DFT-HSE06 run on Cu2Sb-type MnAlGe [P4/nmm, no. 129], Sn-on-Ge substitution, x_Sn = 12.5% finished: electronic DOS in a window of about ±0.4 eV centered on the Fermi energy = 0.296 states/eV per atom, spin polarization around the Fermi energy = -15.95 %, total magnetization of the cell = 28.88 Bohr magnetons, maximum spin magnetic moment on a single atom = 3.902 Bohr magnetons
DFT-r2SCAN run on ScTiPd3Au4 [Cm, no. 8] finished: computed band gap E_g = 0.00 eV
v2-sregTM run on MgScRhPd, thin (110)-oriented layer, thickness ≈ 11 Å, Cd substituted for the outermost Mg finished: work function φ = 4.15 eV
DFT-r2SCAN run on Mg3Zn2Sn [P4/mmm, no. 123] finished: computed band gap E_g = 0.00 eV
TM run on V4MoCr3 [Pmmm, no. 47], neutral Cr-on-Mo antisite defect, 32-atom cell, chemical potentials of the pure elements (remark: doubtful: it includes the strain energy of another functional's geometry) finished: E_f = 0.04 eV
HSEsol run on Sc2Rh6B [Fm-3m], (111) surface, 18.3 Å film finished: computed band gap E_g = 0.00 eV
DFT-PBEsol run on SrSnO3 [R-3c, no. 167], (11-20)-oriented surface, 11.5 Å thick finished: CBM depth below vacuum = 4.87 eV
DFT (LDA) run on BaCoRhGe2 [I-4m2, no. 119], (100)-oriented surface, 4.1 Å thick finished: electronic DOS in a window of about ±0.2 eV centered on the Fermi energy = 0.714 states/eV per atom
HSEsol run on MnNi4Ge [C2/m, no. 12], (100)-oriented surface, 7.5 Å thick (remark: doubtful: it includes the strain energy of another functional's geometry) finished: surface formation energy = 1.91 J/m2
HISS run on InSn3 [I4/mmm], (100) surface, 4.7 Å film finished: computed band gap E_g = 0.00 eV
BEEF-vdW run on Cu3Au-type PtNi3, Au-on-Pt substitution, 1 of 8 replaced (remark: doubtful: it includes the strain energy of another functional's geometry) finished: substitutional energy = 0.61 eV
HSEsol run on KNO2 [P21/c, no. 14], (010)-oriented surface, 4.8 Å thick finished: computed band gap E_g = 4.70 eV
MGGAC run on Ag2ZnSnS3Te [P1], Bi substituting for Te, 1 in 5 finished: computed energy of the lowest unoccupied state relative to the highest occupied state = 0.561 eV
DFT-HSE06 run on MgRhPdGa [F-43m, no. 216], neutral Rh-site vacancy, 32-atom cell, chemical potentials of the pure elements (remark: doubtful: it includes the strain energy of another functional's geometry) finished: E_f = 1.52 eV
DFT-r2SCAN run on Nb2VIr5 [Amm2, no. 38] finished: mean Nb–neighbor distance (12 nearest neighbors) = 2.769 Å
EAM (force field) run on Au6CuAl2 [Fmmm, no. 69] (remark: doubtful: it relaxed to a cell whose proportions differ from the given one's by over 8%) finished: softest optical mode frequency at q = 0 (negative if unstable) = 65.05 cm-1